Simulation summary

PBE+U predicts that cubic SrTiO3 [Pm-3m] (+2.4% uniaxial strain along [111]) has a strain energy of 5.586 meV per atom and a uniaxial stress (+ tensile, − compressive) of 6.122 GPa.